r2SCAN+rVV10 run on a-SiO2 (4.1 OH/nm²), band of the symmetric C-H stretch of CH3 bonded to N (3 modes per cell) at the reacting site after the step O-H* + Hf(NEtMe)4 → O-Hf(NEtMe)3* + HNEtMe, simulation cell of 1.5 nm² (remark: such values missed their lab check in r2SCAN+rVV10; one small patch, and a learned potential made the glass; the product may have lower forms) finished: ω_harm (intensity-weighted mean) = 2951 cm^-1, Morse-corrected vibrational frequency = 2821 cm^-1, harmonic wavenumber after deuteration (H → D) = 2120 cm^-1
HSE06 (relaxed in HSE06) run on water molecule taken up intact or as two OH groups by amorphous InGaZnO4 formed by cooling at 270 kelvin per picosecond, at a site beside a void where it rests at charge 0 as two hydroxyls, with O bonded to Ga at 2.04 Å, In at 2.15 Å, In at 2.27 Å, and O bonded to Zn at 2.00 Å, In at 2.22 Å, In at 2.35 Å, Fermi level at the conduction band minimum, against water vapour (remark: a learned potential made the glass; not checked against measurements, and a related check on crystals missed; without dispersion; one site in one model) finished: ΔE_f (charge 0) = -1.32 eV
r2SCAN+rVV10 on rev-vdW-DF2 geometries run on bare (0001)-oriented ruthenium surface, ordered monolayer of the thiol C11H24S (R-SH → RS* + ½ H2, R = undecyl), 4.54 molecules/nm², 2 per cell (remark: not checked against measurements) finished: grafting energy per molecule from the vapour onto the ungrafted surface (favourable when negative) = -3.21 eV, work function of the bare surface = 5.16 eV
r2SCAN+rVV10 run on N2H4 on monoclinic HfO2(001) after fluorination to 7.6 bridging F per square nanometre, molecular adsorbate, areal density 0.95 nm⁻² (remark: one of several forms of this termination; the surface is metastable, as it has a lower form) finished: Q_Bader(adsorbate), net = 0.16 e, adsorption-induced vacuum level shift = -1.21 eV
r2SCAN on r2SCAN+rVV10 geometries run on bare (110)-oriented molybdenum surface, C atom (in C8H13Pt; bonded to 3 H and Pt, and to 2 Mo of the surface) of the adsorbed product of the step Pt(MeCp)Me3 → Pt(MeCp)Me2* + Me*, adsorption density 0.89 nm⁻² (remark: the product may have lower forms) finished: Bader charge on C in the ground state = -0.33 e, Bader atomic charge q(C) in the core-hole final state, hole charge counted = -1.11 e, adsorbate Bader electron gain in the core-hole state (overstates charge transfer) = 0.68
rev-vdW-DF2 run on α-Al2O3(0001)-supported Ta_2 cluster (bare support), unreacted with the surface (remark: the same calculation in r2SCAN+rVV10 missed its lab check) finished: energy of the heaped or upright form less the flat-lying form = 0.77 eV
r2SCAN+rVV10 run on H/Si(001)-(2×1), loss peak (mostly the Si-H stretch of SiH2 bonded to two Si) in the infrared difference spectrum (after less before, reacting groups only, field normal to the surface, 20 cm-1 line width) of the step H* + H* → H2(g) (with one atom from each of two neighbouring top atoms that aren't dimerised (SiH-H and SiH-H); each site atom also has an outer H), simulation cell of 2.4 nm² (remark: not checked against measurements; this method's intensities are noisy on Si and Ge, and weak ones by twofold or more; the product may have lower forms) finished: equivalent single-line IR intensity of the bleach (peak-height basis, per cell) = 18 km/mol
DFT-LDA run on polar orthorhombic HfO2 (space group 29) with a cation-site Ce fraction of 12.5%, (111) growth plane, -2% biaxial strain, disorder represented by a single quasi-random Hf28Ce4O64 supercell (remark: not checked against measurements) finished: mean static relative permittivity at constant strain = 23.2, out-of-plane static relative permittivity of the film, strain-clamped = 24.3, tr(ε_∞)/3 = 5.53, long-axis (a) static dielectric constant, strain-clamped = 20.3, constant-strain static dielectric constant, b-axis component = 24.5, clamped static relative permittivity along the polar axis c = 24.9
rev-vdW-DF2 run on CH2CF2* on Ir(111) finished: ΔE_ZPE,ads = 0.02 eV, adsorbate net charge from Bader charge analysis = -0.28 e, Δφ on adsorption at 1.03 nm² per adsorbate = 0.08 eV, highest unscaled harmonic adsorbate frequency ω_max = 3037 cm^-1
HSE run on monoclinic ZrO2 (P21/c), Ag on Zr's site finished: nearest-neighbor Ag-O distance (charge state +1) = 1.95 Å, Ag off-site displacement, q = +1 = 0.29 Å, nearest-neighbor Ag-O distance (charge state 0) = 1.95 Å, Ag off-site displacement, q = 0 = 0.29 Å, nearest-neighbor Ag-O distance (charge state -1) = 1.94 Å, Ag off-site displacement, q = -1 = 0.74 Å
transition-state theory on r2SCAN+rVV10 run on amorphous Na2Si2O5, reaction Si-O + H2O → Si-OH + H-O of one molecule with one Si-O bond, at one 1.58 Å bond picked as typical, with the attacked Si bonded to 4 O, and the leaving O to 1 Si and 3 Na at angles of 92°, 108° and 132° to the bond (remark: not checked against measurements; a learned potential made the glass; other bonds change too; the search is unsure in glasses with a metal; the attacked bond doesn't fully break; no tunnelling or back reaction) finished: common logarithm of the rate per bond in s⁻¹ at sorption equilibrium with 1 bar of gas at 400 °C = -2.6, common logarithm of the rate per bond in s⁻¹ at sorption equilibrium with 1 bar of gas at 900 °C = 0.5
r²SCAN run on Co at the coincidence interface of Ir(111) with N-terminated TiN(111), one solute atom per 1.02 nm², matched at 16:13 surface cells, rotated by 13.9°, TiN strained by 0.8% and 0.8% (remark: not checked against measurements; an idealized interface, with no sites tried inside the TiN) finished: minimum segregation energy over all sites, relative to a substitutional site in bulk Ir (negative if bound) = -0.64 eV